Calculated properties

At the r²SCAN level, Hf1 V1 Zn2 in Pmn2$_{1}$ shows a net magnetic moment of 0.00 μB per atom. At the r2SCAN+rVV10 level, Cr1 Ho2 O2 S4 in Immm (remark: 4f moments left out) shows a net magnetic moment of 0.00 μB per atom. At the r²SCAN level, Ge1 Mg1 N5 Sc3 in P1 shows a net magnetic moment of 0.00 μB per atom. According to r2SCAN+rVV10, Mg5SiP2 in P63/mmc has a net magnetic moment of 0.00 μB per atom. According to r²SCAN, Ga2 Mn3 Ni6 Ru1 Sc6 in C2/m (remark: the magnetic order is undecided) has a net magnetic moment of 0.16 μB per atom. According to r²SCAN, CaZnSn2 in P4/nmm has a net magnetic moment of 0.00 μB per atom. At the r²SCAN level, Cs2NbVS5 in Cm (remark: the magnetic order is undecided) shows a net magnetic moment of 0.22 μB per atom. At the r2SCAN+rVV10 level, La1 Ru1 Si1 in P4/nmm shows a net magnetic moment of 0.00 μB per atom. At the r2SCAN+rVV10 level, Ag4 Te4 W1 in P$\bar{4}$3m shows a net magnetic moment of 0.22 μB per atom. At the r²SCAN level, In7Si2 in Cmcm shows a net magnetic moment of 0.00 μB per atom. At the r²SCAN level, Al5 Cr1 Fe3 Ni1 in P4mm (remark: the magnetic order is undecided) shows a net magnetic moment of 0.07 μB per atom. According to r2SCAN+U, Co1 F6 Nb1 in P$\bar{1}$ has a net magnetic moment of 0.00 μB per atom. At the r²SCAN level, O5 Y3 in C2 (remark: the magnetic order is undecided) shows a net magnetic moment of 0.03 μB per atom. According to r²SCAN, InGaO2 in I-4m2 has a net magnetic moment of 0.00 μB per atom. According to r²SCAN, Ba3YInSb4 in P-1 has a net magnetic moment of 0.00 μB per atom. At the r²SCAN level, CuWO3 in C2/m shows a net magnetic moment of 0.00 μB per atom. According to r2SCAN+U, Cr2 Ge1 Ni1 O6 in R3 has a net magnetic moment of 0.40 μB per atom. At the r²SCAN level, Ga1 N3 Sc2 in P6$_{3}$mc shows a net magnetic moment of 0.00 μB per atom. According to r²SCAN, ferroelectric orthorhombic hafnium oxide has a net magnetic moment of 0.00 μB per atom. According to r²SCAN, Fe2 La5 N7 Nb2 Si2 in I4/mmm has a net magnetic moment of 0.00 μB per atom. According to r²SCAN, Al2 Mg2 O5 in Amm2 has a net magnetic moment of 0.00 μB per atom. According to r²SCAN, Fe2 S4 Sr1 in I422 has a net magnetic moment of 0.00 μB per atom. At the r2SCAN+rVV10 level, Mg1 Mn2 Te3 in P4/nmm shows a net magnetic moment of 0.00 μB per atom. At the r2SCAN+U level, B4 Cr2 H3 Li2 O12 in P1 (remark: the magnetic order is undecided) shows a net magnetic moment of 0.22 μB per atom. At the r²SCAN level, Ba1 Nb2 Ni1 in P4bm (remark: the magnetic order is undecided) shows a net magnetic moment of 0.01 μB per atom. According to r2SCAN+rVV10, B6 O1 S6 in P$\bar{3}$m1 has a net magnetic moment of 0.00 μB per atom. According to r²SCAN, As2 O5 Pt1 Sr1 in Pmmn has a net magnetic moment of 0.00 μB per atom. According to r2SCAN+rVV10, AuScTe3 in P21/m has a net magnetic moment of 0.00 μB per atom. At the r²SCAN level, Cr1 N6 Ta3 in Ia$\bar{3}$ shows a net magnetic moment of 0.00 μB per atom. At the r²SCAN level, Ba5 O11 Ru2 in C2/c shows a net magnetic moment of 0.00 μB per atom. At the r²SCAN level, Ru3O8 in P21/c (remark: the magnetic order is undecided) shows a net magnetic moment of 0.07 μB per atom. At the r²SCAN level, platinum(II) sulfate in Im$\bar{3}$m shows a net magnetic moment of 0.00 μB per atom.